Relaxed structures from a DFT study of Pd at the Σ13 (431)[-111] symmetric tilt grain boundary in fcc Cu

They can include metastable forms and reference structures, such as a clean host or a free molecule. Learned potentials proposed many of the starting structures, and made any amorphous part.

A slab (Cu203Pd), relaxed in r2SCAN with the first 30 atoms held:
204
Lattice="8.2576 5.2632 0 -2.0644 10.5264 0 0 0 36.46" pbc="T T F"
Cu -0.029 3.389 15.951
Cu 2.035 8.652 15.951
Cu 4.101 13.914 15.951
Cu 2.105 2.071 16.213
Cu 4.17 7.334 16.213
Cu 6.234 12.597 16.213
Cu 0.033 5.803 16.358
Cu 6.226 5.803 16.358
Cu 2.098 11.066 16.358
Cu -0.005 1.479 17.526
Cu 4.051 5.285 17.508
Cu 2.059 6.742 17.526
Cu -0.078 10.548 17.508
Cu 6.115 10.548 17.508
Cu 4.125 12.004 17.526
Cu 4.105 2.859 17.551
Cu 1.799 4.215 17.596
Cu -0.025 8.122 17.551
Cu 6.169 8.122 17.551
Cu 3.864 9.479 17.596
Cu 5.928 14.742 17.596
Cu 0.005 5.762 18.693
Cu 6.199 5.762 18.693
Cu 2.071 11.025 18.693
Cu 2.086 2.026 18.859
Cu 4.151 7.29 18.859
Cu 6.215 12.553 18.859
Cu -0.052 3.346 19.14
Cu 2.012 8.609 19.14
Cu 4.077 13.871 19.14
Cu 4.17 4.811 6.5
Cu 0.041 10.074 6.5
Cu 6.235 10.074 6.5
Cu 0.015 3.401 6.796
Cu 2.08 8.664 6.797
Cu 4.144 13.927 6.797
Cu 2.07 1.974 7.096
Cu 4.134 7.237 7.096
Cu 6.199 12.501 7.096
Cu 0.016 5.821 7.393
Cu 6.21 5.821 7.393
Cu 2.081 11.084 7.393
Cu 2.071 4.393 7.724
Cu 4.135 9.656 7.724
Cu 6.2 14.919 7.724
Cu 4.126 2.948 8.061
Cu -0.002 8.211 8.061
Cu 6.191 8.211 8.06
Cu 0 1.537 8.404
Cu 2.064 6.801 8.404
Cu 4.129 12.064 8.405
Cu 4.126 5.416 8.816
Cu -0.003 10.679 8.816
Cu 6.19 10.679 8.816
Cu 0.013 3.988 9.157
Cu 6.206 3.988 9.158
Cu 2.078 9.251 9.157
Cu 2.074 2.583 9.514
Cu 4.138 7.846 9.514
Cu 6.202 13.109 9.514
Cu 0.024 6.425 9.843
Cu 6.217 6.425 9.843
Cu 2.088 11.688 9.844
Cu 2.082 5.009 10.208
Cu 4.146 10.272 10.208
Cu 6.211 15.535 10.208
Cu 4.141 3.582 10.53
Cu 0.012 8.845 10.53
Cu 6.205 8.845 10.53
Cu 0.02 2.17 10.908
Cu 2.084 7.433 10.908
Cu 4.148 12.696 10.908
Cu 4.155 6.024 11.251
Cu 0.026 11.287 11.251
Cu 6.22 11.287 11.251
Cu 0.022 4.594 11.588
Cu 6.216 4.594 11.589
Cu 2.087 9.857 11.588
Cu 2.074 3.185 11.972
Cu 4.139 8.448 11.971
Cu 6.203 13.711 11.972
Cu 0.031 7.028 12.297
Cu 6.225 7.028 12.297
Cu 2.096 12.291 12.297
Cu 0.04 0.353 12.669
Cu 2.104 5.616 12.669
Cu 4.168 10.88 12.669
Cu 4.141 4.178 12.953
Cu 0.012 9.441 12.953
Cu 6.205 9.441 12.952
Cu 0.019 2.778 13.397
Cu 2.083 8.041 13.398
Cu 4.147 13.305 13.398
Cu 2.108 1.383 13.715
Cu 4.172 6.646 13.716
Cu 6.236 11.91 13.715
Cu 0.046 5.196 14.009
Cu 6.24 5.195 14.009
Cu 2.111 10.458 14.009
Cu 2.052 3.8 14.466
Cu 4.117 9.062 14.466
Cu 6.181 14.326 14.466
Cu 0.03 7.641 14.771
Cu 6.224 7.64 14.771
Cu 2.095 12.904 14.771
Cu 0.075 0.946 15.131
Cu 2.139 6.209 15.131
Cu 4.204 11.472 15.131
Cu 4.162 4.747 15.293
Cu 0.033 10.01 15.293
Cu 6.226 10.01 15.293
Cu 4.114 4.693 19.724
Cu -0.014 9.957 19.724
Cu 6.179 9.957 19.724
Cu 0.04 0.893 19.914
Cu 2.104 6.155 19.914
Cu 4.169 11.418 19.914
Cu 0.002 7.59 20.293
Cu 6.196 7.592 20.293
Cu 2.066 12.853 20.293
Cu 2.022 3.751 20.604
Cu 4.086 9.014 20.602
Cu 6.15 14.279 20.602
Cu 0.004 5.143 21.045
Cu 6.197 5.145 21.044
Cu 2.068 10.406 21.044
Cu 2.072 1.325 21.339
Cu 4.136 6.588 21.338
Cu 6.201 11.852 21.338
Cu -0.009 2.722 21.668
Cu 2.054 7.984 21.667
Cu 4.119 13.249 21.665
Cu 4.11 4.127 22.088
Cu -0.019 9.391 22.088
Cu 6.175 9.392 22.089
Cu 0.005 0.301 22.384
Cu 2.067 5.56 22.385
Cu 4.132 10.826 22.383
Cu -0.003 6.973 22.758
Cu 6.19 6.977 22.757
Cu 2.062 12.238 22.758
Cu 2.047 3.129 23.094
Cu 4.111 8.394 23.089
Cu 6.175 13.658 23.088
Cu -0.011 4.539 23.468
Cu 6.183 4.542 23.461
Cu 2.054 9.805 23.464
Cu 4.12 5.968 23.799
Cu -0.006 11.23 23.801
Cu 6.185 11.231 23.801
Cu -0.01 2.121 24.146
Cu 2.055 7.381 24.142
Cu 4.119 12.648 24.14
Cu 4.112 3.533 24.515
Cu -0.015 8.79 24.513
Cu 6.178 8.796 24.518
Cu 4.117 10.219 24.846
Cu 6.183 15.481 24.846
Cu 2.05 4.951 24.852
Cu -0.012 6.362 25.21
Cu 6.18 6.37 25.206
Cu 2.054 11.634 25.209
Cu 2.046 2.519 25.562
Cu 4.112 7.786 25.553
Cu 6.177 13.048 25.554
Cu -0.02 3.93 25.924
Cu 6.179 3.943 25.907
Cu 2.049 9.197 25.91
Cu 4.106 5.366 26.252
Cu -0.015 10.603 26.25
Cu 6.176 10.621 26.258
Cu -0.033 1.51 26.608
Cu 2.047 6.782 26.605
Cu 4.125 12.044 26.598
Cu 4.128 2.944 26.953
Cu -0.025 8.182 26.951
Cu 6.167 8.193 26.959
Cu 2.036 4.365 27.301
Cu 4.112 9.607 27.288
Cu 6.174 14.868 27.291
Cu -0.042 5.755 27.649
Cu 6.142 5.763 27.645
Cu 2.065 11.018 27.636
Cu 4.08 7.166 28.049
Cu 6.162 12.411 28.051
Pd 2.042 1.881 28.153
Cu -0.07 3.313 28.431
Cu 2.018 8.577 28.394
Cu 4.108 13.837 28.372
Cu 4.086 4.768 28.726
Cu 6.153 10.005 28.745
Cu -0.05 9.946 28.757
Cu -0.086 0.875 29.092
Cu 2.036 6.203 29.071
Cu 4.119 11.449 29.065
Cu -0.04 7.575 29.372
Cu 6.128 7.576 29.377
Cu 2.119 12.914 29.424
Cu 2.044 3.845 29.722
Cu 4.083 9.034 29.659
Cu 6.146 14.254 29.671
Cu 2.051 10.465 29.95
Cu 6.153 5.127 29.976
Cu -0.011 5.184 29.98

A slab (Cu203Pd), relaxed in r2SCAN with the first 30 atoms held:
204
Lattice="8.2576 5.2632 0 -2.0644 10.5264 0 0 0 36.46" pbc="T T F"
Cu -0.029 3.389 15.951
Cu 2.035 8.652 15.951
Cu 4.101 13.914 15.951
Cu 2.105 2.071 16.213
Cu 4.17 7.334 16.213
Cu 6.234 12.597 16.213
Cu 0.033 5.803 16.358
Cu 6.226 5.803 16.358
Cu 2.098 11.066 16.358
Cu -0.005 1.479 17.526
Cu 4.051 5.285 17.508
Cu 2.059 6.742 17.526
Cu -0.078 10.548 17.508
Cu 6.115 10.548 17.508
Cu 4.125 12.004 17.526
Cu 4.105 2.859 17.551
Cu 1.799 4.215 17.596
Cu -0.025 8.122 17.551
Cu 6.169 8.122 17.551
Cu 3.864 9.479 17.596
Cu 5.928 14.742 17.596
Cu 0.005 5.762 18.693
Cu 6.199 5.762 18.693
Cu 2.071 11.025 18.693
Cu 2.086 2.026 18.859
Cu 4.151 7.29 18.859
Cu 6.215 12.553 18.859
Cu -0.052 3.346 19.14
Cu 2.012 8.609 19.14
Cu 4.077 13.871 19.14
Cu 4.171 4.811 6.502
Cu 0.042 10.074 6.503
Cu 6.235 10.074 6.502
Cu 0.015 3.401 6.799
Cu 2.08 8.664 6.8
Cu 4.144 13.928 6.799
Cu 2.07 1.975 7.098
Cu 4.135 7.238 7.098
Cu 6.199 12.501 7.098
Cu 0.016 5.821 7.396
Cu 6.21 5.821 7.396
Cu 2.081 11.085 7.396
Cu 2.071 4.393 7.726
Cu 4.135 9.656 7.726
Cu 6.2 14.92 7.726
Cu 4.126 2.948 8.063
Cu -0.002 8.211 8.063
Cu 6.191 8.211 8.063
Cu 0 1.537 8.406
Cu 2.064 6.801 8.406
Cu 4.129 12.064 8.406
Cu 4.126 5.416 8.818
Cu -0.003 10.679 8.818
Cu 6.19 10.679 8.818
Cu 0.013 3.988 9.159
Cu 6.206 3.988 9.159
Cu 2.078 9.251 9.159
Cu 2.074 2.583 9.516
Cu 4.138 7.846 9.516
Cu 6.203 13.109 9.516
Cu 0.024 6.425 9.845
Cu 6.217 6.426 9.845
Cu 2.088 11.689 9.845
Cu 2.082 5.009 10.209
Cu 4.146 10.272 10.209
Cu 6.211 15.535 10.21
Cu 4.141 3.582 10.532
Cu 0.012 8.845 10.532
Cu 6.205 8.845 10.532
Cu 0.02 2.17 10.909
Cu 2.084 7.433 10.909
Cu 4.148 12.697 10.909
Cu 4.155 6.024 11.252
Cu 0.026 11.287 11.252
Cu 6.22 11.287 11.252
Cu 0.022 4.594 11.59
Cu 6.215 4.594 11.589
Cu 2.087 9.858 11.59
Cu 2.074 3.185 11.973
Cu 4.139 8.448 11.973
Cu 6.203 13.711 11.973
Cu 0.031 7.028 12.298
Cu 6.225 7.028 12.298
Cu 2.096 12.291 12.298
Cu 0.04 0.353 12.67
Cu 2.104 5.617 12.67
Cu 4.168 10.88 12.67
Cu 4.141 4.178 12.953
Cu 0.012 9.441 12.953
Cu 6.205 9.441 12.953
Cu 0.019 2.778 13.398
Cu 2.083 8.042 13.398
Cu 4.148 13.305 13.398
Cu 2.108 1.383 13.716
Cu 4.172 6.647 13.716
Cu 6.236 11.91 13.716
Cu 0.047 5.195 14.01
Cu 6.24 5.195 14.01
Cu 2.111 10.459 14.01
Cu 2.052 3.8 14.466
Cu 4.117 9.063 14.466
Cu 6.181 14.326 14.467
Cu 0.03 7.64 14.771
Cu 6.224 7.641 14.772
Cu 2.095 12.904 14.772
Cu 0.075 0.946 15.132
Cu 2.139 6.209 15.132
Cu 4.204 11.472 15.132
Cu 4.162 4.747 15.293
Cu 0.033 10.01 15.293
Cu 6.226 10.01 15.293
Cu 4.114 4.694 19.724
Cu -0.014 9.957 19.724
Cu 6.179 9.957 19.724
Cu 0.04 0.892 19.915
Cu 2.105 6.155 19.913
Cu 4.169 11.419 19.914
Cu 0.002 7.591 20.292
Cu 6.195 7.591 20.294
Cu 2.066 12.854 20.293
Cu 2.021 3.752 20.602
Cu 4.085 9.014 20.602
Cu 6.15 14.278 20.602
Cu 0.003 5.144 21.044
Cu 6.197 5.145 21.044
Cu 2.067 10.407 21.044
Cu 2.071 1.325 21.338
Cu 4.136 6.589 21.338
Cu 6.201 11.852 21.339
Cu -0.011 2.722 21.666
Cu 2.054 7.985 21.665
Cu 4.118 13.249 21.666
Cu 4.11 4.129 22.088
Cu -0.02 9.391 22.087
Cu 6.173 9.392 22.089
Cu 0.002 0.299 22.386
Cu 2.067 5.563 22.383
Cu 4.132 10.826 22.381
Cu -0.004 6.975 22.757
Cu 6.188 6.975 22.76
Cu 2.061 12.239 22.756
Cu 2.045 3.131 23.087
Cu 4.11 8.394 23.089
Cu 6.175 13.658 23.089
Cu -0.013 4.541 23.462
Cu 6.183 4.542 23.462
Cu 2.053 9.803 23.462
Cu 4.12 5.968 23.799
Cu -0.009 11.23 23.798
Cu 6.185 11.232 23.802
Cu -0.012 2.12 24.14
Cu 2.054 7.384 24.142
Cu 4.118 12.645 24.14
Cu 4.112 3.533 24.512
Cu -0.016 8.796 24.512
Cu 6.175 8.795 24.516
Cu 2.051 4.955 24.845
Cu 4.115 10.218 24.846
Cu 6.18 15.481 24.85
Cu -0.011 6.37 25.206
Cu 6.182 6.366 25.215
Cu 2.05 11.629 25.204
Cu 2.044 2.519 25.55
Cu 4.111 7.783 25.556
Cu 6.174 13.05 25.556
Cu -0.02 3.937 25.91
Cu 6.173 3.937 25.909
Cu 2.044 9.2 25.912
Cu 4.111 5.362 26.254
Cu -0.021 10.624 26.255
Cu 6.173 10.624 26.254
Cu -0.013 1.516 26.602
Cu 2.052 6.78 26.604
Cu 4.115 12.043 26.602
Cu 4.103 2.925 26.945
Cu -0.025 8.196 26.951
Cu 6.168 8.191 26.954
Cu 2.044 4.341 27.283
Cu 4.107 9.603 27.286
Cu 6.17 14.869 27.294
Cu -0.036 5.765 27.637
Cu 2.027 11.026 27.639
Cu 6.159 5.758 27.657
Cu 2.03 1.888 28.052
Cu 4.098 7.15 28.056
Cu 6.16 12.414 28.052
Cu -0.033 3.305 28.383
Cu 2.03 8.563 28.39
Cu 4.095 13.825 28.375
Cu 4.081 4.734 28.714
Cu -0.025 10.007 28.732
Cu 6.166 10.009 28.729
Cu -0.011 0.915 29.05
Cu 2.043 6.171 29.054
Cu 4.109 11.435 29.05
Cu -0.027 7.587 29.36
Cu 6.172 7.609 29.37
Cu 2.037 12.848 29.362
Cu 2.037 3.752 29.653
Cu 4.11 9.018 29.653
Cu 6.184 14.273 29.658
Cu 0.005 5.16 29.955
Cu 2.077 10.421 29.956
Pd 6.161 5.156 30.12

A slab (Cu203Pd), relaxed in r2SCAN with the first 30 atoms held:
204
Lattice="8.2576 5.2632 0 -2.0644 10.5264 0 0 0 36.46" pbc="T T F"
Cu -0.029 3.389 15.951
Cu 2.035 8.652 15.951
Cu 4.101 13.914 15.951
Cu 2.105 2.071 16.213
Cu 4.17 7.334 16.213
Cu 6.234 12.597 16.213
Cu 0.033 5.803 16.358
Cu 6.226 5.803 16.358
Cu 2.098 11.066 16.358
Cu -0.005 1.479 17.526
Cu 4.051 5.285 17.508
Cu 2.059 6.742 17.526
Cu -0.078 10.548 17.508
Cu 6.115 10.548 17.508
Cu 4.125 12.004 17.526
Cu 4.105 2.859 17.551
Cu 1.799 4.215 17.596
Cu -0.025 8.122 17.551
Cu 6.169 8.122 17.551
Cu 3.864 9.479 17.596
Cu 5.928 14.742 17.596
Cu 0.005 5.762 18.693
Cu 6.199 5.762 18.693
Cu 2.071 11.025 18.693
Cu 2.086 2.026 18.859
Cu 4.151 7.29 18.859
Cu 6.215 12.553 18.859
Cu -0.052 3.346 19.14
Cu 2.012 8.609 19.14
Cu 4.077 13.871 19.14
Cu 4.171 4.811 6.5
Cu 0.042 10.074 6.5
Cu 6.235 10.074 6.5
Cu 0.016 3.401 6.797
Cu 2.08 8.664 6.797
Cu 4.144 13.927 6.797
Cu 2.07 1.974 7.096
Cu 4.135 7.238 7.096
Cu 6.199 12.501 7.096
Cu 0.016 5.821 7.394
Cu 6.21 5.821 7.394
Cu 2.081 11.085 7.393
Cu 2.071 4.393 7.724
Cu 4.135 9.656 7.724
Cu 6.2 14.919 7.724
Cu 4.127 2.948 8.061
Cu -0.002 8.211 8.061
Cu 6.191 8.211 8.061
Cu 0 1.537 8.404
Cu 2.065 6.801 8.405
Cu 4.129 12.064 8.405
Cu 4.126 5.416 8.816
Cu -0.003 10.679 8.817
Cu 6.19 10.679 8.817
Cu 0.013 3.988 9.158
Cu 6.206 3.988 9.158
Cu 2.078 9.251 9.158
Cu 2.074 2.583 9.514
Cu 4.138 7.846 9.514
Cu 6.202 13.109 9.514
Cu 0.024 6.425 9.844
Cu 6.217 6.425 9.844
Cu 2.089 11.688 9.844
Cu 2.082 5.009 10.208
Cu 4.146 10.272 10.208
Cu 6.211 15.536 10.207
Cu 4.141 3.582 10.53
Cu 0.012 8.845 10.531
Cu 6.205 8.845 10.53
Cu 0.02 2.17 10.908
Cu 2.084 7.433 10.908
Cu 4.149 12.696 10.908
Cu 4.155 6.024 11.251
Cu 0.026 11.287 11.251
Cu 6.22 11.287 11.251
Cu 0.022 4.594 11.589
Cu 6.216 4.594 11.589
Cu 2.087 9.857 11.588
Cu 2.075 3.185 11.972
Cu 4.139 8.448 11.971
Cu 6.203 13.711 11.971
Cu 0.032 7.028 12.297
Cu 6.225 7.028 12.297
Cu 2.096 12.291 12.297
Cu 0.04 0.353 12.669
Cu 2.104 5.617 12.669
Cu 4.169 10.88 12.669
Cu 4.141 4.178 12.953
Cu 0.012 9.441 12.953
Cu 6.206 9.441 12.953
Cu 0.019 2.778 13.397
Cu 2.083 8.041 13.398
Cu 4.148 13.305 13.398
Cu 2.108 1.383 13.716
Cu 4.172 6.646 13.715
Cu 6.237 11.91 13.715
Cu 0.047 5.195 14.009
Cu 6.24 5.195 14.009
Cu 2.111 10.458 14.009
Cu 2.052 3.8 14.466
Cu 4.117 9.063 14.466
Cu 6.181 14.326 14.466
Cu 0.03 7.641 14.772
Cu 6.224 7.641 14.771
Cu 2.095 12.904 14.771
Cu 0.075 0.946 15.131
Cu 2.14 6.209 15.131
Cu 4.204 11.472 15.131
Cu 4.162 4.747 15.293
Cu 0.033 10.011 15.293
Cu 6.226 10.01 15.293
Cu 4.114 4.693 19.724
Cu -0.015 9.957 19.724
Cu 6.178 9.956 19.724
Cu 0.04 0.892 19.915
Cu 2.104 6.155 19.916
Cu 4.169 11.418 19.914
Cu 0.002 7.59 20.294
Cu 6.195 7.59 20.293
Cu 2.066 12.854 20.293
Cu 2.021 3.752 20.602
Cu 4.085 9.014 20.603
Cu 6.15 14.278 20.602
Cu 0.003 5.144 21.044
Cu 6.196 5.143 21.044
Cu 2.067 10.407 21.045
Cu 2.072 1.325 21.339
Cu 4.136 6.587 21.338
Cu 6.201 11.851 21.338
Cu -0.01 2.722 21.668
Cu 2.053 7.985 21.666
Cu 4.119 13.247 21.666
Cu 4.109 4.127 22.09
Cu -0.02 9.391 22.087
Cu 6.174 9.391 22.088
Cu 0.003 0.299 22.384
Cu 2.066 5.561 22.389
Cu 4.132 10.826 22.384
Cu -0.004 6.974 22.759
Cu 6.189 6.974 22.758
Cu 2.061 12.238 22.759
Cu 2.047 3.132 23.09
Cu 4.109 8.392 23.087
Cu 6.174 13.656 23.089
Cu -0.01 4.541 23.464
Cu 6.182 4.539 23.463
Cu 2.054 9.804 23.464
Cu 4.118 5.965 23.799
Cu -0.008 11.231 23.8
Cu 6.185 11.23 23.801
Cu -0.01 2.119 24.143
Cu 2.053 7.382 24.142
Cu 4.119 12.645 24.143
Cu 4.113 3.532 24.518
Cu -0.018 8.796 24.514
Cu 6.176 8.794 24.512
Cu 4.117 10.216 24.846
Cu 6.178 15.478 24.847
Cu 2.052 4.95 24.861
Cu -0.011 6.367 25.209
Cu 6.179 6.365 25.205
Cu 2.053 11.634 25.209
Cu 2.047 2.522 25.557
Cu 4.11 7.78 25.553
Cu 6.175 13.045 25.557
Cu -0.018 3.938 25.912
Cu 6.174 3.935 25.914
Cu 2.044 9.2 25.91
Cu 4.109 5.356 26.259
Cu -0.02 10.624 26.255
Cu 6.175 10.623 26.256
Cu -0.016 1.513 26.602
Cu 2.05 6.778 26.605
Cu 4.118 12.042 26.606
Cu -0.024 8.193 26.949
Cu 6.17 8.19 26.947
Cu 4.105 2.931 26.961
Cu 2.041 4.338 27.315
Cu 4.106 9.601 27.284
Cu 6.173 14.866 27.29
Cu -0.036 5.764 27.645
Cu 6.157 5.761 27.641
Cu 2.03 11.025 27.641
Cu 2.033 1.881 28.04
Cu 4.094 7.151 28.049
Cu 6.163 12.411 28.063
Cu -0.051 3.306 28.383
Cu 2.03 8.562 28.384
Cu 4.1 13.824 28.392
Cu 4.116 4.75 28.737
Cu -0.025 10.011 28.73
Cu 6.154 9.998 28.725
Cu -0.016 0.912 29.056
Cu 2.039 6.184 29.062
Cu 4.115 11.423 29.055
Cu -0.024 7.603 29.363
Cu 6.161 7.58 29.362
Cu 2.072 12.827 29.373
Cu 4.105 9.008 29.654
Cu 6.18 14.284 29.657
Pd 2.033 3.722 29.808
Cu -0.056 5.204 29.969
Cu 6.214 5.157 29.961
Cu 2.073 10.409 29.961

A slab (Cu203Pd), relaxed in r2SCAN with the first 30 atoms held:
204
Lattice="8.2576 5.2632 0 -2.0644 10.5264 0 0 0 36.46" pbc="T T F"
Cu -0.029 3.389 15.951
Cu 2.035 8.652 15.951
Cu 4.101 13.914 15.951
Cu 2.105 2.071 16.213
Cu 4.17 7.334 16.213
Cu 6.234 12.597 16.213
Cu 0.033 5.803 16.358
Cu 6.226 5.803 16.358
Cu 2.098 11.066 16.358
Cu -0.005 1.479 17.526
Cu 4.051 5.285 17.508
Cu 2.059 6.742 17.526
Cu -0.078 10.548 17.508
Cu 6.115 10.548 17.508
Cu 4.125 12.004 17.526
Cu 4.105 2.859 17.551
Cu 1.799 4.215 17.596
Cu -0.025 8.122 17.551
Cu 6.169 8.122 17.551
Cu 3.864 9.479 17.596
Cu 5.928 14.742 17.596
Cu 0.005 5.762 18.693
Cu 6.199 5.762 18.693
Cu 2.071 11.025 18.693
Cu 2.086 2.026 18.859
Cu 4.151 7.29 18.859
Cu 6.215 12.553 18.859
Cu -0.052 3.346 19.14
Cu 2.012 8.609 19.14
Cu 4.077 13.871 19.14
Cu 4.178 4.915 6.439
Cu 0.032 10.031 6.48
Cu 6.213 10.091 6.501
Cu 4.21 13.975 6.75
Cu -0.021 3.399 6.792
Cu 2.077 8.631 6.785
Cu 1.982 1.922 7.061
Cu 4.142 7.268 7.091
Cu 6.22 12.524 7.083
Cu 0.006 5.825 7.388
Cu 6.217 5.846 7.389
Cu 2.067 11.019 7.371
Cu 2.036 4.407 7.686
Cu 4.128 9.653 7.729
Cu 6.217 14.942 7.725
Pd 4.118 2.943 7.972
Cu 0.005 8.208 8.07
Cu 6.183 8.226 8.073
Cu -0.018 1.546 8.425
Cu 2.066 6.791 8.403
Cu 4.158 12.051 8.377
Cu 4.129 5.438 8.804
Cu 0.001 10.677 8.812
Cu 6.195 10.686 8.817
Cu 6.226 3.999 9.148
Cu 0.013 3.994 9.158
Cu 2.077 9.236 9.158
Cu 2.053 2.574 9.512
Cu 4.137 7.846 9.523
Cu 6.206 13.113 9.511
Cu 0.027 6.425 9.846
Cu 2.094 11.664 9.847
Cu 6.214 6.428 9.851
Cu 2.086 5.003 10.198
Cu 4.151 10.271 10.206
Cu 6.214 15.538 10.212
Cu 4.142 3.58 10.532
Cu 0.013 8.847 10.533
Cu 6.208 8.85 10.535
Cu 0.018 2.173 10.918
Cu 2.085 7.427 10.91
Cu 4.15 12.696 10.895
Cu 4.154 6.018 11.25
Cu 0.027 11.286 11.251
Cu 6.221 11.29 11.251
Cu 0.026 4.597 11.589
Cu 6.216 4.591 11.586
Cu 2.089 9.851 11.591
Cu 2.075 3.185 11.969
Cu 4.141 8.447 11.975
Cu 6.202 13.711 11.971
Cu 0.032 7.029 12.299
Cu 6.223 7.028 12.301
Cu 2.099 12.289 12.294
Cu 0.04 0.353 12.673
Cu 2.104 5.615 12.668
Cu 4.17 10.881 12.666
Cu 4.142 4.176 12.952
Cu 0.012 9.441 12.954
Cu 6.207 9.442 12.954
Cu 0.019 2.779 13.402
Cu 2.083 8.04 13.399
Cu 4.148 13.304 13.395
Cu 2.109 1.385 13.715
Cu 4.171 6.644 13.716
Cu 6.237 11.91 13.717
Cu 0.048 5.197 14.01
Cu 6.239 5.194 14.009
Cu 2.112 10.459 14.01
Cu 2.053 3.8 14.467
Cu 4.117 9.063 14.467
Cu 6.181 14.326 14.468
Cu 0.031 7.642 14.775
Cu 6.223 7.64 14.774
Cu 2.096 12.903 14.771
Cu 0.075 0.946 15.133
Cu 2.14 6.209 15.133
Cu 4.204 11.472 15.131
Cu 4.162 4.746 15.293
Cu 0.033 10.012 15.293
Cu 6.226 10.01 15.294
Cu 4.114 4.694 19.724
Cu -0.014 9.957 19.724
Cu 6.179 9.957 19.724
Cu 0.04 0.892 19.914
Cu 2.105 6.155 19.914
Cu 4.169 11.418 19.914
Cu 0.002 7.591 20.292
Cu 6.196 7.591 20.292
Cu 2.066 12.854 20.293
Cu 2.021 3.752 20.602
Cu 4.086 9.015 20.602
Cu 6.15 14.278 20.602
Cu 0.004 5.144 21.045
Cu 6.197 5.144 21.045
Cu 2.068 10.407 21.045
Cu 2.072 1.325 21.34
Cu 4.136 6.588 21.339
Cu 6.201 11.851 21.339
Cu -0.01 2.722 21.667
Cu 2.054 7.985 21.667
Cu 4.119 13.248 21.667
Cu 4.11 4.127 22.089
Cu -0.019 9.391 22.088
Cu 6.175 9.391 22.088
Cu 0.003 0.299 22.385
Cu 2.068 5.562 22.385
Cu 4.132 10.825 22.385
Cu -0.003 6.975 22.758
Cu 6.19 6.974 22.758
Cu 2.061 12.238 22.759
Cu 2.046 3.13 23.09
Cu 4.111 8.393 23.089
Cu 6.175 13.656 23.089
Cu -0.01 4.54 23.465
Cu 6.183 4.54 23.465
Cu 2.054 9.803 23.465
Cu 4.121 5.967 23.801
Cu -0.008 11.23 23.801
Cu 6.186 11.23 23.801
Cu -0.01 2.119 24.143
Cu 2.055 7.382 24.143
Cu 4.119 12.645 24.143
Cu 4.113 3.531 24.515
Cu -0.016 8.795 24.515
Cu 6.177 8.795 24.515
Cu 2.052 4.953 24.848
Cu 4.117 10.216 24.848
Cu 6.181 15.479 24.848
Cu -0.011 6.368 25.208
Cu 6.182 6.368 25.208
Cu 2.053 11.631 25.208
Cu 2.047 2.519 25.556
Cu 4.111 7.782 25.556
Cu 6.176 13.045 25.556
Cu -0.019 3.936 25.914
Cu 6.174 3.936 25.914
Cu 2.046 9.199 25.914
Cu 4.11 5.359 26.257
Cu -0.019 10.622 26.257
Cu 6.174 10.622 26.257
Cu -0.012 1.515 26.605
Cu 2.052 6.778 26.605
Cu 4.117 12.041 26.605
Cu 4.105 2.93 26.952
Cu -0.024 8.193 26.952
Cu 6.17 8.193 26.952
Cu 2.043 4.34 27.289
Cu 4.108 9.603 27.289
Cu 6.172 14.866 27.289
Cu -0.037 5.762 27.641
Cu 6.156 5.763 27.641
Cu 2.027 11.026 27.641
Cu 2.03 1.886 28.056
Cu 4.095 7.15 28.056
Cu 6.159 12.413 28.056
Cu -0.035 3.299 28.392
Cu 2.029 8.562 28.392
Cu 4.094 13.825 28.392
Cu 4.102 4.742 28.735
Cu -0.027 10.006 28.735
Cu 6.166 10.006 28.735
Cu -0.019 0.907 29.056
Cu 2.045 6.17 29.057
Cu 4.11 11.434 29.057
Cu -0.027 7.585 29.364
Cu 6.167 7.585 29.364
Cu 2.038 12.849 29.364
Cu 2.045 3.753 29.655
Cu 4.109 9.016 29.655
Cu 6.173 14.279 29.655
Cu 0.009 5.158 29.958
Cu 6.202 5.158 29.958
Cu 2.073 10.421 29.959
